When GeSiCSn (Pmm2) (at 8 GPa) is calculated with rev-vdW-DF2, the computed bandgap energy is 0.00 eV.
Experimentally, SiC (P63mc) has a band gap of 3.1 eV (4H, 298 K). We ran HSE06 on 4H-silicon carbide (initially P63mc, polymorph 1) and found that its computed bandgap energy is 3.19 eV.